Calculations on B$_{6}$Nb$_{2}$Zn (space group P6/mmm) with PBEsol (remark: without LO-TO splitting) yield a highest zone-center phonon frequency of 877 cm⁻¹.

With PBEsol, we obtain for Al$_{3}$BSb$_{4}$ (space group R3m) (pressurized to 1 GPa) a density of states within about 0.2 eV of the Fermi level of 0.034 states/eV per atom.

Calculations on F$_{3}$Pt (space group R$\bar{3}$c) with optPBE-vdW yield a volume of 13.8 Å³ per atom.

With PBEsol, we obtain for TiNb2B4 (space group Immm) a volume of 10.0 Å³ per atom.